Computed values

Crystal  Symmetry  System  Method  Remark  Result
amorphous Al₂O₃ with 7.2×10¹⁴ OH/cm²  -  Mo(C6H6)2 adsorbed on a full inhibitor layer of (dimethylamino)trimethylsilane (bound by SiMe3(NMe2) + H* → SiC3H9* + C2H7N; 2.7 per nm²), 1.11 nm² cell, gas at 10 Pa  transition-state theory on optB88-vdW//r2SCAN+rVV10  not checked against measurements; a structure isn't fully relaxed; one patch of a glass that a learned potential made; the slab has a lower form; with estimated vibrations  log10 θ_mol,eq (fractional, non-reactive) at 250 °C -5.4
six-coordinated surface site of ScF₃(100)  -  reaction ScCl2* + F* + HCl(g) → ScCl3* + HF(g) at a top Sc atom (originally bonded to 6 F), 1.62 nm² cell  ωB97M-V//r2SCAN+rVV10  not checked against measurements; a state may be metastable  ΔE of ligand uptake 0.65 eV
amorphous InGaZnO4 of low density (4.75 g/cm³)  -  H atom (neighbours Zn at 1.76 Å (which has 3 O), Zn at 1.78 Å (4 O); nearest O at 2.26 and 2.35 Å) with the most spin in its sphere at interstitial H (charge 0; as H on metal; nearest metals Zn at 1.8 Å, Zn at 1.8 Å, In at 2.7 Å, Ga at 2.9 Å and In at 3.1 Å)  r2SCAN  a learned potential made the glass; the structure isn't a minimum in HSE06; this form is never the stable one in HSE06  A_iso(¹H) 735 MHz; A_min(¹H) (hyperfine principal value of smallest magnitude) 731 MHz; ¹H hyperfine interaction along the principal axis of second-strongest coupling 735 MHz; ¹H A-tensor principal value (largest by absolute value) 739 MHz
amorphous In-Ga-Zn oxide (In:Ga:Zn = 1:4:1)  -  In atom (bonded to 5 O at 2.06 to 2.25 Å), defect-free, quenched sample 2  LAK on r2SCAN geometries  such values missed their lab check, which had only other elements; a learned potential made the glass  C_Q (e²qQ/h) of ¹¹⁵In -222 MHz
wet chemical oxidation of the Ge-Si bond in SiGe (cluster model GeH₃-SiH₃) by HO₂⁻ in water  -  3 further explicit waters, etchant at 1 mol/L, multistep oxidation  DLPNO-CCSD(T)/CBS//B3LYP-D4 plus ωB97M-V/SMD solvation  this method missed its lab check  Gibbs free energy of association of the separated reactants into the reactant complex at 25 °C 32.8 kJ mol⁻¹; Gibbs free energy of the first transition state (Si-O bond formation) relative to the separated reactants at 25 °C 35.3 kJ mol⁻¹; Gibbs energy change on forming the intermediate (bond not yet broken) from the isolated reactants at 25 °C 18.0 kJ mol⁻¹; Gibbs energy of the second transition state relative to the separated reactants (Ge-O forms, Ge-Si breaks, O-O breaks and H transfer, 25 °C) 37.8 kJ/mol; Gibbs free energy change from the separated reactants to the product complex at 25 °C -430.0 kJ mol⁻¹
rutile cell of 8 TiO₂ formula units in which silicon replaces 1 of the titanium atoms  -  (110) film clamped to the lattice of SnO2, space group P1, the ideal rutile cell's axes a ≤ b, single domain at 0 K and fixed strain  r2SCAN+rVV10 with PBEsol's Born charges and ε∞  this method missed its lab check; for one orientation of the dopants; the cell is polar, so this may be a frozen ferroelectric's response; undoped rutile TiO2 comes out much too soft  average static dielectric constant 43.2; through-thickness static relative permittivity 36.7; static k-value in the a direction 43.9; b-axis static dielectric constant 38.7; static dielectric constant along c 46.9
amorphous MoO3 with 4.1 OH per nm² (a model of molybdenum's native oxide)  -  reaction OH* + EtOH → OEt* + H2O (EtOH = ethanol), 1.46 nm² cell, gas at 10 Pa  transition-state theory on ωB97M-V//r2SCAN+rVV10  r2SCAN+rVV10 missed its lab check on sticking probabilities; one patch of a glass that a learned potential made  log10 of the net turnover frequency in s⁻¹ at 150 °C, neglecting competing reactions -0.7; log10 of the net turnover frequency in s⁻¹ at 250 °C, neglecting competing reactions -0.6; log10 of the net turnover frequency in s⁻¹ at 350 °C, neglecting competing reactions -0.6; log10 of the net turnover frequency in s⁻¹ at 450 °C, neglecting competing reactions -0.5
tellurantimony (Sb₂Te₃)  -  point defect Si_Sb, in the growth that favours it most, with chemical potentials relative to the elements of -0.02 eV for Si and 0 eV for Sb  r2SCAN+rVV10 with HSE06 band edges  an unsure finite-size correction; not checked against measurements  charge-state -1 formation energy (E_F at the VB maximum) 0.85 eV; ΔH_f (E_F = E_VBM + E_g/2) 0.63 eV
amorphous Si3N4 with 4.3 NH2 and 4.3 NH per nm²  -  reaction [C2H3O2]* + MoO2(acac)2 → acac* + [C2H3O2]MoO2(acac) (MoO2(acac)2 = bis(acetylacetonato)dioxomolybdenum) at a full inhibitor layer of acetic acid (bound by AcOH + NH2* → C2H3O2* + NH3; 4.3 per nm²), 1.16 nm² cell, gas at 10 Pa  transition-state theory on optB88-vdW//r2SCAN+rVV10  not checked against measurements; a higher saddle may lie on the way; from a constrained structure, not a true saddle; its edge-sharing tetrahedra may be unusually reactive; one patch of a glass that a learned potential made; the slab has a lower form; with estimated vibrations  log10[k(250 °C)/s⁻¹] for the adsorbed precursor state reacting -18.2
amorphous indium gallium zinc oxide with an atomic ratio of In:Ga:Zn = 3:2:1  -  O atom (bonded to 2 In, 1 Ga and 1 Zn; 3.84 Å from the defect) at interstitial H (charge -1; as a hydroxyl; nearest metals Ga at 2.4 Å, Zn at 2.6 Å, In at 2.7 Å, Ga at 2.8 Å and In at 2.9 Å)  r2SCAN  not checked against measurements; a learned potential made the glass; it may ionize in a larger cell; metals trap two of the electrons, and in HSE06 such forms are almost never as stable as charge +1; without the cell's charged background, about 0.2 eV higher per unit of positive charge; with the core hole its sign may differ  initial-state contribution to the O 1s binding energy shift from the average over O atoms in the defect-free film -0.03 eV; O 1s binding energy shift without final-state effects, relative to the same atom in the absence of the defect -0.10 eV
gaseous MoCl5(NMe3)⁻  -  triplet, anion of: pentachloro(trimethylamine)molybdenum  ωB97X-D3(BJ)  -  largest Cl–Mo–N bond angle 176 deg
Ru/a-HfO₂/Ru junction with (0001)-oriented electrodes  -  O vacancy (3.3 Å into the amorphous HfO2 from the electrode's outer plane; nearest its centre are O at 2.2 Å, Hf at 2.3 Å and O at 2.4 Å) in a stack  PBEsol on r2SCAN geometries  atoms' shifts narrowly missed their lab check; one small model of the interface; the stack has a lower, rebuilt form  defect-induced initial-state O 1s core-level shift for one atom 3.1 Å from the defect center -0.16 eV; defect-induced initial-state O 1s core-level shift for one atom 3.2 Å from the defect center 0.14 eV; defect-induced chemical shift of the oxygen 1s binding energy (initial state, one atom, lower-valued of 2 environments at 3.3 Å from the defect centre) -0.03 eV; defect-induced initial-state O 1s binding-energy shift for one atom 3.3 Å from the defect center (higher-valued of 2 site types at that distance) 0.18 eV; average initial-state O 1s BE shift due to the defect for 2 atoms 3.4 Å from its center 0.15 eV; defect-induced initial-state O 1s core-level shift for one atom 3.5 Å from the defect center 0.11 eV
gas-phase reaction SiH3(NsBu2) + H2O → SiH2(NsBu2)(OH) + H2  -  -  transition-state theory on r2SCAN-D4//PBE0-D3(BJ)  not checked against measurements; the barrier from the reactants' complex may be much higher  log10 k_eff (s⁻¹) per molecule at 100 Pa co-reactant pressure and 200 °C -11.5; log10 k_eff (s⁻¹) per molecule at 100 Pa co-reactant pressure and 300 °C -9.2; log10 k_eff (s⁻¹) per molecule at 100 Pa co-reactant pressure and 400 °C -7.6
dissociation of adsorbed CH₃C(CH₂)NH into adsorbed CH₃C(CH₂)N and H on Cu(111)  -  -  optB88-vdW//rev-vdW-DF2  not checked against measurements  ΔE_rxn (species adsorbed separately) 0.61 eV
bond-breaking attack of water aided by F⁻ on the Si–Si bond of the Si model cluster SiH(SiH₃)₂-SiH₃ in aqueous solution  -  3 further explicit waters, etchant at 1 mol/L, associative path  DLPNO-CCSD(T)/CBS//B3LYP-D4 plus ωB97M-V/SMD solvation  this method missed its lab check  Gibbs free energy change from the separated reactants to the product complex at 25 °C -19.3 kJ mol⁻¹
aqueous conversion of [Cu(C6H5O7)(H2O)]²⁻ (roughly tetrahedral, singlet, ligand bound by 1 alcohol OH and 2 carboxyl O, protonated at coordinated alcohol O) to [Cu(C6H5O7)(H2O)2]²⁻ (tetrahedral, singlet, ligand bound by 1 alcohol OH and 1 carboxyl O, protonated at coordinated alcohol O)  -  balanced by liquid water; ligand, in any protonation state: citrate  r2SCAN-D4/SMD//B3LYP-D4 with no outer waters  not checked against measurements  ΔG° at 25 °C 6.9 kJ mol⁻¹
gas-phase dissociative electron attachment e⁻ + ZnEt(nPr) → Zn(nPr)⁻ + C2H5  -  -  CCSD(T)//ωB97X-D3(BJ)  not checked against measurements  E_th (thermochemical, 0 K) 2.05 eV
zinc-blende GaAs  F-43m  interstitial P, charge +1  HSE06  from a small supercell, whose images affect the defect strongly  shortest P–Ga interatomic distance 2.23 Å; spring constant for stretching between phosphorus and the closest gallium atom 12.5 eV/Å²; P–As distance to the 2 nearest As neighbors 2.32 Å; longitudinal force constant Φ_L(P–As) for the 2 As atoms nearest to P 8.3 eV/Å²; P–Ga distance (2nd to 3rd nearest Ga atoms) 2.99 Å; P–Ga stretching force constant for the 2nd to 3rd nearest Ga atoms 1.1 eV/Å²
C/Ti₅Si₃(0001) adlayer system with atomic C on the mixed Si/Ti termination  -  1.44 nm² cell  optB88-vdW//rev-vdW-DF2  not checked against measurements; the surface itself rearranges; its magnetic state may differ from rev-vdW-DF2's; the program warned about an electronic state  mean energy of formation per adsorbate from CH₄(g) and H₂(g) at 4.2 per nm² 0.04 eV; mean energy of formation per adsorbate from CH₄(g) and H₂(g) at 8.3 per nm² 0.84 eV
gas-phase dissociative electron attachment e⁻ + PO(OMe)2 → P(OMe)2 + O⁻  -  -  r2SCAN-D4//ωB97X-D3(BJ)  not checked against measurements  E_th (thermochemical, 0 K) 4.09 eV
hexagonal La2O3  P-3m1  interstitial O next to interstitial O, in its lowest form at each charge  HSE06  not checked against measurements  minimum principal component of the elastic dipole tensor, charge state -4, Fermi level at the valence band maximum (positive for expansion) 21.0 eV; middle of the three eigenvalues of the elastic dipole P, charge state q = -4, Fermi level pinned at the VBM, P > 0 for expansion 24.6 eV; largest eigenvalue of the defect force-dipole tensor at charge -4, with the Fermi level at the valence band edge (positive when the defect expands the lattice) 34.1 eV
gaseous C2F5COF  -  name: pentafluoropropionyl fluoride  ωB97M-V//ωB97X-D3(BJ)  not checked against measurements  anion vertical detachment energy 1.86 eV
the gas-phase dissociative electron attachment e⁻ + ZnMe(nPr) → ZnMe + nPr⁻  -  -  B2GP-PLYP-D3(BJ)//ωB97X-D3(BJ)  not checked against measurements  E_th (thermochemical, 0 K) 2.99 eV
OH-covered amorphous SiO₂ (4.1 nm⁻²)  -  etch step (*O)3Si(OH) + SF4(g) → (*O)3SiF + SF3(OH)(g) (SF4 replacing OH), at a site where one Si atom starts bonded to O at 1.59, O at 1.61, O at 1.64, O at 1.65 Å, 1.45 nm² cell  ωB97M-V//r2SCAN+rVV10  not checked against measurements; one patch of a glass that a learned potential made; one site of one small amorphous model; the surface is metastable, as it has a lower form  adsorption energy E_ads prior to reaction, with negative values for exothermic adsorption -0.47 eV; reaction energy ΔE = E(separated products) − E(separated reactants) -0.38 eV; ΔE (separated reactants → separated products, best site) -0.56 eV; energy of the adsorbed products relative to the separated reactants, before desorption -0.60 eV